DFT results

(100)-oriented matlockite-type BaFI surface, 6.9 Å film; BLYP; ionization potential 4.6 eV
(010)-oriented triclinic NbCuO3 surface [No. 2], 4.5 Å film; HSE06; ionization potential 6.4 eV